Calculated properties

Calculations on sodium silver iridium chloride (NaAg2IrCl6) (#148) with r2SCAN yield a mean Bader basin volume (Na) of 9.4 Å³, a mean Bader basin volume (Ag) of 21.4 Å³, a mean Bader basin volume (Ir) of 14.8 Å³ and a mean Bader basin volume (Cl) of 27.2 Å³.
Calculations on lithium manganese zirconium selenide (Li3MnZr2Se6) (#12) with r2SCAN yield a mean Bader basin volume (Li) of 3.9 Å³, a mean Bader basin volume (Mn) of 12.4 Å³, a mean Bader basin volume (Zr) of 13.8 Å³ and a mean Bader basin volume (Se) of 32.3 Å³.
Calculations on Bi2Ba2Si4O13 (#15) with r2SCAN yield a mean Bader basin volume (Ba) of 24.6 Å³, a mean Bader basin volume (Bi) of 18.4 Å³, a mean Bader basin volume (Si) of 2.8 Å³ and a mean Bader basin volume (O) of 15.8 Å³.
With r2SCAN, we obtain for potassium palladium zirconium fluoride (KPdZrF7) (#52) a mean Bader basin volume (K) of 19.6 Å³, a mean Bader basin volume (Pd) of 14.9 Å³, a mean Bader basin volume (Zr) of 9.6 Å³ and a mean Bader basin volume (F) of 14.3 Å³.